Calculated properties

CuKO$_{8}$Re$_{2}$ (space group P$\bar{3}$, No. 147) by r2SCAN meta-GGA => nearest neighbours (Re–O) 1.73 Å, nearest neighbours (Cu–O) 2.10 Å, nearest neighbours (K–O) 2.90 Å
ordered Hf$_{1.5}$Ti$_{0.5}$Pd (space group P4mm, No. 99) by r2SCAN meta-GGA => nearest neighbours (Ti–Pd) 2.75 Å, nearest neighbours (Hf–Pd) 2.86 Å
CsF$_{6}$GdRb$_{2}$ (space group C2/m, No. 12) by r2SCAN meta-GGA => nearest neighbours (Gd–F) 2.22 Å, nearest neighbours (Rb–F) 2.78 Å, nearest neighbours (Cs–F) 2.89 Å
CuPt$_{3}$Rh$_{2}$ (space group P4/mmm, No. 123) by r2SCAN meta-GGA => nearest neighbours (Pt–Cu) 2.65 Å, nearest neighbours (Rh–Pt) 2.74 Å